Computed values

Hf7ZrO16 (P-1) was studied in r²SCAN, where its DOS effective mass md* of the conduction band equals 2.1 m_e, its CB effective density of states at 300 K equals 7.9e+19 cm⁻³, its energy separation to the next conduction band equals 0.24 eV, its effective mass of holes equals 2.6 m_e, its hole density-of-states effective mass equals 3.8 m_e and its effective valence band density of states (300 K) equals 1.8e+20 cm⁻³.

AgVF6 (R-3, No. 148) was studied in r²SCAN, where its DOS effective mass md* of the conduction band equals 21 m_e, its CB effective density of states at 300 K equals 2.5e+21 cm⁻³, its energy separation to the next conduction band equals 0.01 eV, its effective mass of holes equals 3.7 m_e, its hole density-of-states effective mass equals 14 m_e and its effective valence band density of states (300 K) equals 1.3e+21 cm⁻³.

K3ScNp2O9 (P-3m1, No. 164) was studied in r²SCAN, where its DOS effective mass md* of the conduction band equals 7.0 m_e, its CB effective density of states at 300 K equals 4.6e+20 cm⁻³, its gap to the next-higher conduction band in the same spin channel equals 0.00 eV, its hole density-of-states effective mass equals 44 m_e, its effective valence band density of states (300 K) equals 7.4e+21 cm⁻³ and its valence-band separation Ev1 − Ev2 within the VBM spin channel equals 0.34 eV.

Within r2SCAN+rVV10, Rb2SrZrSe4 (P2/m, No. 10) is found to have a DOS effective mass md* of the conduction band of 1.1 m_e, a CB effective density of states at 300 K of 2.9e+19 cm⁻³, an energy separation to the next conduction band of 1.02 eV, an effective mass of holes of 0.60 m_e, a hole density-of-states effective mass of 0.78 m_e and an effective valence band density of states (300 K) of 1.7e+19 cm⁻³.